monoclinic scandium selenide (Sc₅Se₆) in C2/m / r²SCAN / density 4.84 g/cc / decomposition energy ΔEd (compound minus competing phases) -23 meV atom⁻¹ / cohesive energy Ec 5.15 eV per atom / density of states at the Fermi level 0.48 per eV per atom
Ra2BaNb2O8 in C2/c, (001) surface / r²SCAN / γ_surf 0.59 J/m²
hexagonal aluminum molybdenum oxide (AlMoO₃) in P6₃/mmc / r²SCAN+U / heat of formation -2.65 eV per atom
monoclinic scandium gallium niobium oxide (ScGaNb₂O₈) in P2 / r²SCAN / cell volume per atom 11.1 Å³ per atom
rhombohedral La₃Mg₂P₂Se₂ in R3̄m / r²SCAN+rVV10 / net magnetic moment μ 0.00 μB/atom
rhombohedral gallium tantalum nitride (GaTaN₂) in R3m / HSE / computed direct band gap 1.71 eV / density 10.55 g/cc / decomposition energy ΔEd (compound minus competing phases) 340 meV atom⁻¹
monoclinic AgGe₂Br₅ in C2/m / r²SCAN+rVV10 / density 4.74 g/cc / decomposition energy ΔEd (compound minus competing phases) 17 meV atom⁻¹ / cohesive energy Ec 2.83 eV per atom
Ga3O3N in P63/m / HSE / net magnetic moment μ 0.00 μB/atom